At the r²SCAN level, monoclinic Pb4STe3 (C2/m) (under uniaxial strain of +1.5% in the [010] direction) shows an elastic strain energy of 1.152 meV per atom and a uniaxial normal stress (compression negative) of 0.757 GPa.
At the GGA-PBEsol level, trigonal V6N (vanadium nitride) (P-31m) (with the lattice vectors of Ti6N) shows a DOS within ~0.2 eV of EF of 1.685 states/eV per atom.